Calculated properties

According to PBE, BaZnNF (P4/nmm) has a formation energy from the elements of -1.5 eV/atom.